formula  method  E_act (O2 diss.) [eV]  E_ads(O2, dissociative) [eV]  initial work function before O2 adsorbs [eV]
O2 on O-precovered Co(0001) (θO = 3/8 ML, O away from the pair)  BEEF-vdW (VASP)  0.00  -2.33  6.36